r2SCAN+D3(BJ) run on BiTe in F-43m, cubic (remark: doubtful: it includes the strain energy of another functional's geometry) finished: E − E_rocksalt = 356.9 meV atom⁻¹
r2SCAN-L run on 2H-ZnSe finished: E − E_rocksalt = -304.4 meV atom⁻¹
RPA@r2SCAN run on NbC in F-43m, cubic finished: E − E_rocksalt = 673.7 meV atom⁻¹
rSCAN run on YS in F-43m, cubic (remark: doubtful: it includes the strain energy of another functional's geometry) finished: E − E_rocksalt = 424.0 meV atom⁻¹